Computed values

When the reaction Mo(MeCp)(CO)2(NO) → O* + C8H7MoNO2* (Mo(MeCp)(CO)2(NO) = dicarbonyl(methylcyclopentadienyl)(nitrosyl)molybdenum) at a full inhibitor layer of butanethiol (bound by BuSH → C4H9S* + ½ H2; 5.9 per nm²) on bare Mo(110) (1.54 nm² cell, gas at 10 Pa) is calculated with transition-state theory on rev-vdW-DF2//r2SCAN+rVV10 (remark: not checked against measurements; from a constrained structure, not a true saddle; the top may be a constrained point on the way into the layer; with estimated vibrations), the Arrhenius activation energy of the reaction from the adsorbed state (250 °C) is 4.04 eV, the log10 of the rate constant of the reaction from the adsorbed state in s⁻¹ (250 °C) is -28.9 and the log10 of the reaction probability per collision (250 °C) is -44.2.
We ran binary-encounter-Bethe (BEB) theory on Hartree-Fock orbitals with an ωB97M-V threshold on gaseous In(allyl)Me (name: (allyl)(methyl)indium) (remark: not checked against measurements) and found that its peak total electron-impact ionization cross section is 15.1 Å² and its electron energy at the peak of the ionization cross section is 70 eV.